Computed values

Task: estimate the PET-OMat-S+D3(BJ) (machine-learned potential) result for C6H8Al2O4 in P-1 (under an applied pressure of 6 GPa).
Answer: average volume per atom 8.1 Å³ per atom

Q: What does r2SCAN+rVV10 give for Al5Co2Ta in I4/mmm?
A: The average volume per atom is 13.4 Å³ per atom.